Calculated properties

We ran rev-vdW-DF2//r²SCAN+rVV10 on the etch step COF2(g) → COF (on 1 Hf and 1 O) + F (on 1 Hf) (COF2 breaking its C-F bond) on uncovered monoclinic HfO2 (-111) (1.31 nm² cell) (remark: not checked against measurements) and found that its adsorption energy before reaction (negative if bound) is -0.64 eV and its reaction energy ΔEr from the isolated reactants to the product is -2.72 eV.
When the reaction N-H* + HfCl4 → N-HfCl3* + HCl (first ligand exchange) on GaN(10-10), with one NH2 on each top Ga and one H on each top N (0.99 nm² cell) is calculated with RPBE//r²SCAN+rVV10 (remark: not checked against measurements), the adsorption energy before reaction (negative if bound) is -0.67 eV, the energy of reaction between isolated reactants and isolated products is 0.88 eV, the energy of the separated products relative to the separated reactants, at the best site found is 0.50 eV, the reaction energy from separated reactants to adsorbed products, before desorption is -0.04 eV and the product desorption energy is 0.91 eV.
We ran rev-vdW-DF2//r²SCAN+rVV10 on the etch step (*O)(*Si)(*SiF)SiF + HF(g) → (*Si)(*SiF)SiF2···*OH (HF adding across the Si-O back bond; O inserted in one of its back bonds) on F-terminated Si(100)-(2×1) (one F per dimer atom) (1.18 nm² cell) (remark: not checked against measurements) and found that its reactant adsorption energy (negative if bound) is -0.37 eV, its energy of the product state with respect to the non-interacting reactants is 0.24 eV and its reaction energy from separated reactants to product at the most favorable site found is 0.03 eV.
When the reaction SbH3(g) → SbH2* + H* (dissociative adsorption) at the two atoms of one dimer (bare Ge and bare Ge) on Si(001)-(2×1) with all other surface sites capped by H (2.36 nm² cell) is calculated with HSE06-D3(BJ)//r²SCAN+rVV10 with a ωB97M-V cluster correction (remark: not checked against measurements), the adsorption energy before reaction (negative if bound) is -0.89 eV and the overall reaction energy, from the separated reactants to the product is -2.33 eV.
When the reaction Mg(C5H5)2(g) + H* → MgC5H5* + C5H6(g) (exchange with a surface group; the molecule's C atom bonds to the surface group's H atom, and the rest of the molecule stays on the surface) at a surface N atom on H-terminated In0.25Ga0.75N(000-1) (H on three top atoms in four, 1.11 nm² cell) is calculated with RPBE//r²SCAN+rVV10 (remark: not checked against measurements; one random arrangement of the alloy), the adsorption energy before reaction (negative if bound) is 0.22 eV, the energy of reaction between isolated reactants and isolated products is 0.36 eV, the reaction energy from separated reactants to adsorbed products, before desorption is 0.54 eV and the product desorption energy is -0.18 eV.
We ran HSE06-D3(BJ)//r²SCAN+rVV10 on the reaction SiCl2(g) + H* → SiHCl2* (insertion in a surface bond) at a surface Si atom on H-covered Si(001)-2×1, with one P atom just under the site (2.36 nm² cell) (remark: not checked against measurements; its electronic state is in doubt) and found that its adsorption energy before reaction (negative if bound) is -0.92 eV.
We ran ωB97M-V//r²SCAN+rVV10 on the reaction N-GaEt2* + NH3 → N-GaEt(NH2)* + C2H6 (co-reactant's ligand exchange; following N-H* + GaEt3 → N-GaEt2* + C2H6; the grafted Ga is bonded to one N and one NH2 of the surface) on β-Si3N4 (0001) surface with NH2 and NH densities of 6.0 and 6.0 nm⁻², respectively (1.50 nm² cell) (remark: not checked against measurements) and found that its adsorption energy before reaction (negative if bound) is -0.42 eV, its energy of reaction between isolated reactants and isolated products is -0.63 eV, its energy of the separated products relative to the separated reactants, at the best site found is -0.72 eV, its reaction energy from separated reactants to adsorbed products, before desorption is -0.87 eV and its product desorption energy is 0.24 eV.
We ran RPBE//r²SCAN+rVV10 on the reaction N2H4 → NHNH2* + H* (dissociative adsorption) on bare Ir(111) surface (1.02 nm² cell) (remark: not checked against measurements) and found that its adsorption energy before reaction (negative if bound) is -0.62 eV, its overall reaction energy, from the separated reactants to the product is -0.47 eV and its reaction energy at the most stable site found, from separated reactants to product is -0.75 eV.